Within r2SCAN with HSE06 band edges, PtSn4 on 3C-SiC(110) (remark: this method failed its lab check) is found to have an electron barrier of 0.64 eV and a hole barrier of 1.58 eV.